DFT results

At the r2SCAN+rVV10 level, Ir(111) with adsorbed NH and no other surface species or termination layer (intact molecule, surface coverage 0.98 nm^-2) shows a min. d(N–Ir), adsorbate N to surface Ir of 2.00 Å and a largest N-H bond length change upon adsorption of -0.024 Å.